At the a thermal average over PBEsol's bands (fitted to HSE06's, with spin-orbit coupling) level, wurtzite BeTe (P63mc) (carriers: holes) shows a holes' conductivity mass on HSE06's bands of 0.388 mₑ.